Calculated properties

| Compound | Symmetry | Case | Method | Remark | Result |
|---|---|---|---|---|---|
| monoclinic Sc3PTe2 | C2/c, no. 15 | - | rMS-RPBEl | - | electronic density of states near the Fermi level (within about 0.4 eV) 0.503 states/eV per atom |
| trigonal Li14MnCuO9 | P3, no. 143 | ε_biax = +2% in the (0001) plane | DFT-PBEsol | - | electronic density of states near the Fermi level (within about 0.4 eV) 0.392 states/eV per atom; degree of spin polarisation around EF 53.00 %; maximum local spin moment 3.250 μB; strain energy 2.996 meV/atom; mean in-plane stress σ∥ (positive = tensile) 2.784 GPa |
| CaPdGe | P21/c | - | MS0 | - | electronic density of states near the Fermi level (within about 0.4 eV) 0.380 states/eV per atom |
| monoclinic Ir2Ga5 | C2/c, no. 15 | -3% strain applied along the [010] axis | OFR2 | - | electronic density of states near the Fermi level (within about 0.4 eV) 0.183 states/eV per atom |
| hexagonal VNiSb | P63/mmc, no. 194 | - | HISS | - | electronic density of states near the Fermi level (within about 0.4 eV) 0.240 states/eV per atom; degree of spin polarisation around EF -10.59 %; maximum local spin moment 2.531 μB |
| monoclinic Zr2NbSnS8 | P2/m, no. 10 | - | rVV10 | - | electronic density of states near the Fermi level (within about 0.4 eV) 0.284 states/eV per atom; isotropic shear modulus μ (Hill approximation) 22.96 GPa; Hill-averaged Young's modulus 57.32 GPa; Poisson's ratio (Voigt–Reuss–Hill average) 0.248 |
| orthorhombic cobalt digermanide | Cmce, no. 64 | ε_biax = +4.5% in the (100) plane | WC | - | electronic density of states near the Fermi level (within about 0.4 eV) 0.533 states/eV per atom |
| cubic LuGa3 | Pm-3m, no. 221 | - | HISS | - | electronic density of states near the Fermi level (within about 0.4 eV) 0.349 states/eV per atom |
| tetragonal CuGa3 | P42/mnm, no. 136 | - | DFT-r2SCAN | - | electronic density of states near the Fermi level (within about 0.4 eV) 0.375 states/eV per atom |
| rhombohedral MnRu2Ga | R-3m, no. 166 | ε_biax = +1.5% in the (10-10) plane | HSE12s | - | electronic density of states near the Fermi level (within about 0.4 eV) 0.452 states/eV per atom; maximum local spin moment 4.118 μB |
| monoclinic Ti2SnPtS8 | P2/m, no. 10 | - | rev-vdW-DF2 | - | electronic density of states near the Fermi level (within about 0.4 eV) 0.248 states/eV per atom |
| orthorhombic Mn2Fe2CoNi3 | Fmmm, no. 69 | - | HSEsol | doubtful: the cells may differ in a second way, such as a distortion that only some of them made, so their differences needn't come from the stated change | electronic density of states near the Fermi level (within about 0.4 eV) 0.230 states/eV per atom; degree of spin polarisation around EF -20.51 %; maximum local spin moment 3.926 μB |
| C14 YOs2 | P63/mmc, no. 194 | ε_biax = +2.4% in the (0001) plane | r2SCAN+rVV10 | - | electronic density of states near the Fermi level (within about 0.4 eV) 0.935 states/eV per atom |
| trigonal Hf3Ti2Se9Te | P3m1, no. 156 | - | DFT (LDA) | - | electronic density of states near the Fermi level (within about 0.4 eV) 0.288 states/eV per atom |
| V3Te2Se2 | C2/m | spins alternating (010) planes | TM | - | electronic density of states near the Fermi level (within about 0.4 eV) 0.520 states/eV per atom; maximum local spin moment 1.635 μB; total energy referenced to the ferromagnetically initialised calculation -15.29 meV per V atom |
| tetragonal LaMn2Si2C | P4/mmm, no. 123 | ↑↓↑↓ spin stacking of (001) planes | DFT-PBEsol | - | electronic density of states near the Fermi level (within about 0.4 eV) 0.710 states/eV per atom; maximum local spin moment 0.247 μB; energy difference ΔE with respect to the ferromagnetically initialised state 3.39 meV per Mn atom |
| tetragonal LaAsSb | P4/nmm, no. 129 | - | PBEsol+SOC | - | electronic density of states near the Fermi level (within about 0.4 eV) 0.681 states/eV per atom |
| orthorhombic LaFeAl4 | Pmma, no. 51 | - | rMS-RPBEl | - | electronic density of states near the Fermi level (within about 0.4 eV) 0.580 states/eV per atom |
| CaTiIrAl | P-42m | - | optB88-vdW | doubtful | electronic density of states near the Fermi level (within about 0.4 eV) 0.432 states/eV per atom |
| TaS2 | P-6m2 | on the lattice of TaSe2 | BEEF-vdW | - | electronic density of states near the Fermi level (within about 0.4 eV) 0.678 states/eV per atom |
| trigonal TaNb6WC4 | P3m1, no. 156 | pressure: 8 GPa | DFT-HSE06 | - | electronic density of states near the Fermi level (within about 0.4 eV) 0.278 states/eV per atom |
| cubic Pd3Cd7 | Im-3m, no. 229 | - | DFT-r2SCAN | doubtful | electronic density of states near the Fermi level (within about 0.4 eV) 0.392 states/eV per atom |
| Zn4BiAs2 | P1 | - | DFT-r2SCAN | - | electronic density of states near the Fermi level (within about 0.4 eV) 0.223 states/eV per atom |
| AgBiSb2Te4 | Pmmm | - | DFT-HSE06 | doubtful | electronic density of states near the Fermi level (within about 0.4 eV) 0.439 states/eV per atom |
| tetragonal V4MoSi3 | I4/mcm, no. 140 | in the Nb4MoSi3 lattice | DFT-r2SCAN | - | electronic density of states near the Fermi level (within about 0.4 eV) 0.845 states/eV per atom |
| orthorhombic TaPtSi | Pnma, no. 62 | (001) plane strained biaxially by +1.5%, remaining dimensions unchanged | HSE12 | - | electronic density of states near the Fermi level (within about 0.4 eV) 0.356 states/eV per atom; strain energy 10.77 meV/atom; mean in-plane stress σ∥ (positive = tensile) 7.482 GPa |
| NiPdCu4Zn6 | I4/mmm | - | DFT-PBEsol | - | electronic density of states near the Fermi level (within about 0.4 eV) 0.326 states/eV per atom |
| ScBi3Fe2O9 | C2/m | - | DFT-r2SCAN | - | electronic density of states near the Fermi level (within about 0.4 eV) 0.335 states/eV per atom; degree of spin polarisation around EF -39.37 %; maximum local spin moment 3.462 μB |
| monoclinic VSn3S5Se3 | Cm, no. 8 | - | DFT-PBEsol | - | electronic density of states near the Fermi level (within about 0.4 eV) 0.450 states/eV per atom; degree of spin polarisation around EF 41.27 %; maximum local spin moment 0.844 μB |
| Sc7P3 | P63mc | - | HSEsol | - | electronic density of states near the Fermi level (within about 0.4 eV) 0.608 states/eV per atom |
| BaPb3 | R-3m | -1.6% biaxial strain in the (0001) plane | DFT-r2SCAN | - | electronic density of states near the Fermi level (within about 0.4 eV) 0.465 states/eV per atom; strain energy 4.078 meV/atom; mean in-plane stress σ∥ (positive = tensile) -1.093 GPa |
| tetragonal Nb2AlW12 | I4/m, no. 87 | +4.5% shear, axes [110] and [001] | DFT-HSE06 | - | electronic density of states near the Fermi level (within about 0.4 eV) 0.463 states/eV per atom; strain energy 11.25 meV/atom; shear stress τ 5.219 GPa |